Simulation summary

1. a-InGaO (In:Ga = 2:1), O atom (bonded to 4 In; 2.38 Å from the defect) at an O vacancy (charge +2; the missing O was bonded to 4 In; nearest metals In at 2.2 Å, In at 2.3 Å, In at 2.3 Å, In at 2.5 Å and In at 3.6 Å): HSE06 on r²SCAN geometries (remark: such values missed their lab check; a learned potential made the glass) quadrupole coupling C_Q of ¹⁷O -1.95 MHz
2. the reaction MoO2Br2* + Si* → MoO2Br* + SiBr* on Mo(321) precovered with 5.4 Si per nm², 1.11 nm² cell: harmonic transition-state theory on RPBE//rev-vdW-DF2 (remark: it may split as it lands; may be too fast, as any rise to the separated fragments isn't counted) log10 of the forward rate constant in s⁻¹ (200 °C, per site at unit coverages) 6.4, log10 of the forward rate constant in s⁻¹ (300 °C, per site at unit coverages) 7.5, log10 of the forward rate constant in s⁻¹ (400 °C, per site at unit coverages) 8.3
3. (101)-oriented alpha-cristobalite SiO$_{2}$ with 4.9 Q3 Si-OH surface sites per nm², band of the O-H stretch of hydrogen-bonded OH bonded to Hf and Si (one mode per cell) at the reacting site before the step O-HfCl3* + MeOH → O-HfCl2(OMe)* + HCl (earlier: HfCl4 binds at O-H and loses Cl as HCl), 1.6 nm² cell: r²SCAN+rVV10 (remark: such values missed their lab check in r2SCAN+rVV10; rough for a hydrogen-bonded group) anharmonic wavenumber (Morse estimate) 3326 cm-1
4. cubic ScAl in #221, $\mathrm{S_{i}}$ center, under 1 bar of S2, if no compound forms: r2SCAN (remark: not checked against measurements; beyond the dilute limit, so only a formal value) log10 of the solubility in S atoms per host atom (100 °C) 8.9, log10 of the solubility in S atoms per host atom (400 °C) 2.7, log10 of the solubility in S atoms per host atom (800 °C) -0.1
5. fluorine-passivated wurtzite ZnO(10-10) with 11.9 fluorine atoms per nm², ligand transfer F* + HfCl4 → Cl* + HfFCl3, which hands Cl to a top Zn atom (originally bonded to 4 F and 1 O), 1.34 nm² cell: RPBE//r²SCAN+rVV10 (remark: r2SCAN+rVV10 missed its lab check on barriers; a higher saddle may lie on the way; a more strongly bound state lies off this path; the saddle may be that of another motion; the surface is metastable, as it has a lower form) overall barrier (largest rise from any state to a later one, desorption included) 0.58 eV
6. chlorinated α-Al$_{2}$O$_{3}$(0001), 5.1 Cl (terminal) and 5.1 OH (bridging) per square nanometre, reaction O-H* + ZrCl4 → O-ZrCl3* + HCl (first ligand exchange), 1.37 nm² cell: rev-vdW-DF2//r²SCAN+rVV10 (remark: r2SCAN+rVV10 missed its lab check on barriers; includes a rearrangement after desorption) overall barrier (largest rise from any state to a later one, desorption included) 1.91 eV
7. carbon interstitial close to the SiO$_{2}$/Si$_{3}$N$_{4}$ interface, 1.3 Å into the amorphous SiO2 from interface 2, bonded to 1 N + 1 O + 1 Si at charge +2, bonded to 1 O + 2 Si at charge -2: r2SCAN (remark: one site in one model; one charge is only metastable; the defect moves or rebonds away from this site; its depth differs with its charge; the same calculation in HSE06 missed its lab check) transition level above valence band of amorphous Si3N4 (+2/0) -0.67 eV, transition level above valence band of amorphous Si3N4 (+1/0) -1.22 eV
8. reaction 1/2 [Cu(iPr-amd)]2(g) → Cu(s) + CH3CH(CH3)NC(CH3)NC(CH3)CH3(g) + 1/2 H2(g), iPr-amd: N,N'-diisopropylacetamidinate: rev-vdW-DF2 (remark: this method missed its lab check, putting depositions too far uphill) electronic reaction energy 0.51 eV, reaction free energy with each gas at 1 bar (200 °C) -0.52 eV, reaction free energy with each gas at 1 bar (300 °C) -0.70 eV, reaction free energy with each gas at 1 bar (400 °C) -0.89 eV
9. H interstitial in amorphous In-Hf-Zn-O (In:Hf:Zn = 3:1:2), 145-atom sample no. 1: r²SCAN + transition-state theory (remark: a learned potential made the glass; not checked against measurements) ratio of the proton's diffusivity to the deuteron's (at 100 °C) 2.1, ratio of the proton's diffusivity to the deuteron's (at 200 °C) 1.9, ratio of the proton's diffusivity to the deuteron's (at 300 °C) 1.7, ratio of the proton's diffusivity to the deuteron's (at 400 °C) 1.6
10. monoclinic HfO$_{2}$, ($\mathrm{F_{O}}$ + $\mathrm{Nb_{Hf}}$) complex, charge +1, spin 1/2, on the O site with 3 Hf at a mean 2.08 Å, about C1 symmetry, nucleus: Hf with 7 O at 2.03 to 2.28 Å, 3.35 Å from the atom with the most spin: PBEsol on HSE06 geometries net spin on the atom (in its Voronoi cell) 0.002 electrons
11. amorphous-phase SnO$_{2}$, reaction Sn-O + H2 → Sn-H + H-O of one molecule with one Sn-O bond, at one 2.05 Å bond picked for a low transition state, with the attacked Sn bonded to 5 O, and the leaving O to 3 Sn at angles of 102° and 131° to the bond: rev-vdW-DF2 on r²SCAN+rVV10 geometries (remark: barely checked against measurements; a learned potential made the glass; other bonds change too; probably about 0.2 eV too low, to judge by coupled cluster on molecules; the search is unsure in glasses with a metal; reducing the cations instead may be far more favourable; the H passes by way of another atom; the attacked bond doesn't fully break) transition-state energy (relative to the free gas and the empty glass) 0.80 eV, activation barrier (from the molecule's lowest state beside the bond) 0.14 eV
12. reaction [Co(C$_{4}$H$_{4}$O$_{6}$)(H$_{2}$O)$_{4}$]⁺ ⇌ [Co(C$_{4}$H$_{3}$O$_{6}$)(H$_{2}$O)$_{3}$] + H$_{2}$O + H⁺ in aqueous solution, ligand, in any protonation state: L-tartrate: LC-ωPBE-D3(BJ)/SMD//B3LYP-D4 with no outer waters and a literature proton hydration energy (remark: the same calculation in ωB97M-V/SMD missed its lab check; the method's mean absolute error on like measurements is 4.1 log units) pKa at 25 °C -2.1
13. formation of [WO$_{2}$(C$_{6}$H$_{5}$O)(OH)$_{2}$]⁻ from [WO$_{3}$(OH)]⁻ and C$_{6}$H$_{6}$O in water, ligand, in any protonation state: phenolate: ωB97M-V/SMD//B3LYP-D4 with 12 explicit outer waters (remark: not checked against measurements, and ωB97M-V/SMD's mean absolute error on binding constants is 2.5 log units) log10 of the equilibrium constant at 25 °C -1.2, standard Gibbs energy of reaction at 25 °C 6.8 kJ/mol
14. HfO$_{2}$-on-SiO$_{2}$ double layer on Si(110), Si dangling bond (backed by three Si, a centre of the Pb family) with added F near the interface, 0.6 Å into the Si from interface 4, the lower (110) face of Si against SiO2: HSE06 (remark: one site in one model; the site was built around H, so may be tight; a lower structure may be missing; not checked against measurements) binding energy (positive if bound) relative to a free F atom (charge 0 before and after) 5.63 eV, binding energy (positive if bound) relative to a free F atom (Fermi level at the VBM of Si) 5.63 eV, binding energy (positive if bound) relative to a free F atom (Fermi level at mid-gap of Si) 5.63 eV, binding energy (positive if bound) relative to a free F atom (Fermi level at the CBM of Si) 5.39 eV
15. the first transition state in the aqueous cleavage of the Si-O bond of Si(CH3)F2-OSiH3 (a cluster model of a low-k organosilicate) by water, 3 further explicit waters, in pure water, associative path; at this point: Si-O forms: B3LYP-D4/C-PCM Si-O distance (bond to the leaving group) 1.630 Å, magnitude of the imaginary frequency 133 cm-1, Si-O distance (forming bond) 2.322 Å, angle between the forming bond and the bond to the leaving group 83 degrees
16. a 5-atom Zn cluster on β-Si3N4(10-10) with 4.5 NH2 and 4.5 NH per nm², unreacted with the surface: r²SCAN+rVV10 (remark: this method missed its lab check; the flat form isn't level) energy of the heaped or upright form less the flat-lying form -1.25 eV
17. gas-phase dissociation BH(iPr)2 → B(iPr)2 + H: CCSD(T)//ωB97X-D3(BJ) (remark: not checked against measurements) bond dissociation energy at 0 K 4.43 eV
18. single Sb-for-B substitution adjacent to adsorbed atomic hydrogen in a monolayer of hexagonal BN in vacuum: rev-vdW-DF2 (remark: depends on the cell's size; not checked against measurements) binding energy (positive if they attract) (between neutral defects) 1.90 eV
19. zircon-type ZrSiO$_{4}$, ($\mathrm{La_{Zr}}$ + $\mathrm{N_{O}}$) complex, charge 0, spin 1, about Cs symmetry, nucleus: O with 1 Si at 1.63 Å and 2 Zr at 2.15 to 2.30 Å, 2.59 Å from the atom with the most spin, mean of 2 alike: r²SCAN on HSE06 geometries (remark: the ground state is unsure; in a test radical the isotropic part was over 25% off the all-electron value) isotropic ¹⁷O hyperfine coupling a -10.4 MHz, axial ¹⁷O hyperfine coupling b (A∥ = a + 2b) -6.85 MHz
20. single MoS$_{2}$ layer, etch step O3(g) → O (on 1 S) + O2 (near the surface, with no covalent bond to it) (O3 breaking its O-O bond), 1.40 nm² cell: RPBE//r²SCAN+rVV10 (remark: not checked against measurements; its electronic state is in doubt) reaction energy (from the separated reactants to the product) -1.70 eV
21. N vacancy close to the SiO$_{2}$/Al$_{0.25}$Ga$_{0.75}$N interface for the two polar orientations of Al$_{0.25}$Ga$_{0.75}$N, 1.3 Å into the Al0.25Ga0.75N from interface 1, the metal face, (0001), of Al0.25Ga0.75N against SiO2, at a site bonded to 1 Al + 3 Ga: HSE06 (remark: one site in one model; shallow levels aren't counted; the defect moves or rebonds away from this site) stable charge with the Fermi level at the VBM of Al0.25Ga0.75N 3 e
22. ordered Hf$_{0.5}$Zr$_{0.5}$O$_{2}$ in #7, $\mathrm{Ge_{Hf}}$ center, net spin 0 μB at charge 0 and 1 μB at charge -1: DD-r²SCAN (remark: one charge is never the lowest (negative U); from an extrapolated curve; such values missed their lab check) relaxation energy (charge -1, from the geometry of charge 0) 2.01 eV
23. the aqueous cleavage of the Si-N bond of Si(OH)3-N(CH3)2 (a cluster model of SiCN) by water (helped by H3PO4), 3 further explicit waters, etchant at 1 mol/L, associative path: LC-ωPBE-D3(BJ)/SMD//B3LYP-D4 (remark: this method missed its lab check; the change with temperature is unreliable; ωB97M-V's Si-N barriers are far below those from measured etch rates) log10 of the Eyring rate per bond in s⁻¹ (80 °C, 1 mol/L of etchant) 9.4, log10 of the Eyring rate per bond in s⁻¹ (160 °C, 1 mol/L of etchant) 9.6
24. gaseous Ru(C7H9O2)3 (C7H9O2 has SMILES CC(=O)C1=C([O-])CCC1), from the crystal with space group P21/c, 4 formula units per primitive cell, hypothetical packing copied from the Al analogue: rev-vdW-DF2 dipole moment 1.03 D, mean Ru-O bond length 2.008 Å
25. the reaction CH3C* → CH3* + C* on Al-terminated D023-ZrAl3(110): rev-vdW-DF2 (remark: not checked against measurements) reaction energy (each species adsorbed separately) 0.30 eV
26. AlP (F-43m) with Si replacing 1.56% of the P atoms (3.8×10²⁰ cm⁻³), periodic array of neutral dopants, at the undoped r2SCAN lattice, site symmetry -43m, no spin-orbit coupling: LAK on r²SCAN geometries (remark: not checked against measurements; another form is close in energy, and other methods may prefer it; its carriers are neither clearly free nor bound; the valence band edge is ill-defined) theoretical mean energy of the majority-spin impurity band in the gap (above the valence band edge) 0.09 eV, theoretical bottom of the majority-spin impurity band in the gap (above the valence band edge) -0.03 eV, theoretical top of the majority-spin impurity band in the gap (above the valence band edge) 0.18 eV, filling of the majority-spin impurity band in the gap 100 %, share on Si of the majority-spin impurity band in the gap 17 %, share on Si's neighbors of the majority-spin impurity band in the gap 12 %
27. orthorhombic NiSi in #62, H_i-O_Ni defect pair (O off-center), MnP type structure, 96-site supercell, 2.68 Å apart, sharing no host neighbours, H beside 3 Ni and 1 Si, O beside 3 Si: RPBE on rescaled r²SCAN geometries (remark: not checked against measurements; may include binding to the vacancy beside O) binding energy (positive if they attract) 0.025 eV
28. As-site vacancy near the interface of Al$_{2}$O$_{3}$ atop As-terminated In$_{0.5}$Ga$_{0.5}$As(001), 9.7 Å into the In0.5Ga0.5As from interface 1, the upper As-terminated (001) face of In0.5Ga0.5As against Al2O3, at a site bonded to 2 Ga + 2 In: TASK (remark: one site in one model; one charge is only metastable; not converged with the cell's size; the same calculation in HSE06 missed its lab check) transition level above valence band of In0.5Ga0.5As (-1/-2) 1.07 eV
29. Al8SbAs7 in F-43m, interstitial K, an ordered alloy, in the growth that favours it most, with chemical potentials relative to the elements of -0.95 eV for K: r²SCAN with HSE06 band edges + a hydrogenic model with r²SCAN's band mass (remark: a lower state may be missing; not checked against measurements) formation energy with Fermi level at valence band top (charge 0) 4.07 eV
30. TiC in Fm-3m, interstitial Nb: RPBE on r²SCAN geometries (remark: not checked against measurements; it pushes an atom of Ti off its site) solution energy (against bulk Nb) 7.65 eV
31. rock salt ZnO with Se on 4.17% of the anion sites, stress-free, Zn48O46Se2 cell: PBEsol (remark: not checked against measurements) lattice constant a 4.319 Å
32. Zr at the (11-22)[1-100] symmetric tilt grain boundary in hcp Ru, substituting on the most compressed Ru site, one solute atom per 0.95 nm²: r2SCAN (remark: this method missed its lab check) segregation energy from a substitutional site in bulk Ru (negative if bound) -0.03 eV